Simulation summary

Q: What does rev-vdW-DF2 give for BH2OH adsorbed on the Ru (0001) facet (remark: this method missed its lab check)?
A: The adsorption energy E_ads (negative = bound) is -2.12 eV and the E_f [BH3(g)/H2O(g)/H2(g) reference] is -3.56 eV.

Q: What does DD-r²SCAN + one-dimensional multiphonon theory with HSE06 coupling give for Mn on Ga's site in wurtzite GaN (P63mc) (net spin 2 μB at charge +2 and 3 μB at charge +1) (remark: such values missed their lab check badly, and real capture can be far faster)?
A: The direct nonradiative multiphonon hole capture cross section at T = 300 K, initial charge state +1 is 1.4e-16 cm².

Q: What does r2SCAN give for an O atom (bonded to 1 In, 2 Ga and 1 Zn; to 2 Ga and 1 Zn without the defect; 3.72 Å from the defect) at an O vacancy (charge +2; the missing O was bonded to 2 In, 1 Ga and 1 Zn; nearest metals Ga at 2.1 Å, In at 2.2 Å, In at 2.7 Å, Zn at 2.9 Å and Ga at 3.1 Å) in low-density amorphous InGaZnO4 (4.75 g/cm³) (remark: not checked against measurements; a learned potential made the glass; includes a lasting rearrangement of the glass; without the cell's charged background, about 0.2 eV higher per unit of positive charge; with the core hole its sign may differ)?
A: The initial-state chemical shift of the O 1s binding energy from its mean in the defect-free film is 0.41 eV and the initial-state chemical shift of the O 1s XPS binding energy from the same atom's defect-free value is -0.10 eV.

Task: estimate the harmonic transition-state theory on optB88-vdW//rev-vdW-DF2 result for the reaction Al(CH3)2* + CuCl* → Al(CH3)2Cl* + Cu* on Cu(111) (remark: the same calculation in rev-vdW-DF2 missed its lab check on barriers; the path may rise further; a lower minimum lies just before the saddle; only an estimate, as no saddle converged).
Answer: log10 of the forward rate coefficient in s⁻¹ per surface site at 200 °C, for unit coverages of the reactants 13.0, log10 of the forward rate coefficient in s⁻¹ per surface site at 300 °C, for unit coverages of the reactants 12.9 and log10 of the forward rate coefficient in s⁻¹ per surface site at 400 °C, for unit coverages of the reactants 12.8

Q: What does r²SCAN+rVV10 give for bis(cyclopentadienyl)dimethylhafnium adsorbed on a full inhibitor layer of trimethoxy(propyl)silane (bound by Si(nPr)(OMe)3 + H* → SiC5H13O2* + CH4O; 2.8 per nm²), less one molecule per cell, on amorphous SiO2 surface with an OH density of 4.1 nm⁻² (1.45 nm² of surface per supercell) (remark: one patch of a glass that a learned potential made; the slab has a lower form)?
A: The closest H···O contact, H of the molecule to O of an inhibitor is 2.39 Å, the precursor Hf height above the top non-hydrogen atom of the undisturbed layer is 0.9 Å and the Bader charge of the adsorbate is 0.01 e.

Task: estimate the r²SCAN+rVV10 result for the etch step (*Si)(*SiH)2SiH + H2O(g) + H2O(g) → (*Si)(*SiH)SiH(OH) + *SiH2 + H2O(g) (H2O breaking the Si-Si chain bond, with a second H2O as the proton's relay) on H/Si(110) at a coverage of one H on every top-layer Si atom (simulation box with 1.25 nm² in-plane area).
Answer: Si-O distance at the transition state (a bond that the reaction forms) 1.75 Å, O-H distance at the transition state (a bond that the reaction forms) 1.13 Å, Si-H distance at the transition state (a bond that the reaction forms) 2.09 Å, O-H distance at the transition state (a bond that the reaction breaks, shorter of two) 1.07 Å, O-H distance at the transition state (a bond that the reaction breaks, longer of two) 1.32 Å and TS bond distance of the Si–Si bond cleaved in the reaction 3.22 Å

Q: What does r²SCAN-D4//ωB97X-D3(BJ) give for the gas-phase dissociative ionization e⁻ + Rh(hfac)(CO) → Rh(CO) + hfac⁺ (rearranged) + 2 e⁻ (hfac: hexafluoroacetylacetonato) (remark: not checked against measurements)?
A: The E_th (thermochemical, 0 K) is 13.99 eV.

Q: What does HSE06-D3(BJ)//r²SCAN+rVV10 give for the reaction O-H* + MoO2Cl2 → O-MoO2Cl* + HCl on amorphous HfO2 surface with an OH density of 6.7 nm⁻² (1.19 nm² of surface per supercell) (remark: not checked against measurements; one patch of a glass that a learned potential made)?
A: The ΔE_rxn (separated reactants → adsorbed products) is -1.25 eV, the net reaction energy with reactants and products at infinite separation is -0.88 eV and the desorption energy of the gaseous by-product is 0.37 eV.